[rev-vdW-DF2//r²SCAN+rVV10] (101) face of low cristobalite (SiO2) carrying 4.9 NH2 per nm², reaction N-H* + Hf(NEtMe)4 → N-Hf(NEtMe)3* + HNEtMe (first ligand exchange), 1.63 nm² slab cell (remark: r2SCAN+rVV10 missed its lab check on barriers; the surface is metastable, as it has a lower form): activation energy from the adsorbed state = 0.66 eV, relative energy of the transition state (zero = separated reactants) = -0.18 eV, Ea,rev (from adsorbed products) = 0.51 eV, overall activation energy, largest rise from any state to a later one, with desorption included = 0.66 eV
[r²SCAN+rVV10] Si(100)-(2×1):H,OH in which every dimer carries one OH and one H and every OH sits on the same side of the row, etch step (*Si)2(*SiH)Si(OH) + H2O(g) → (*Si)2Si(OH)2 + *SiH2 (H2O breaking the Si-Si dimer bond), lateral cell area of 1.18 nm² (remark: this method missed its lab check on barriers): activation energy from the adsorbed state = 1.45 eV, apparent activation barrier relative to the separated reactants = 0.79 eV, activation energy of the reverse reaction = 1.83 eV